DFT results

* 4H-SiC (P63mc), B on Si's site next to C on Si's site, 4H polytype, charge +1, C1 symmetry, atom: the defect's B, with 3 C as neighbours: r2SCAN meta-GGA (remark: the structure may be metastable in r2SCAN; the structure changed as it relaxed; further local modes may be missing) on-site force constant along the stiffest axis (all other atoms fixed) 23.1 eV/Å², self-force constant along the middle principal axis with the rest of the lattice frozen 22.7 eV/Å², self-force constant along the softest principal axis with the rest of the lattice frozen 14.2 eV/Å²
* baddeleyite-type hafnium(IV) oxide, S(O)-Si(Hf) pair, charge 0, at a 4-fold site of O, C1 symmetry, atom: the defect's Si, with 4 O and 1 S as neighbours: r2SCAN meta-GGA on-site force constant along the stiffest axis (all other atoms fixed) 35.9 eV/Å², self-force constant along the middle principal axis with the rest of the lattice frozen 29.4 eV/Å², self-force constant along the softest principal axis with the rest of the lattice frozen 19.7 eV/Å²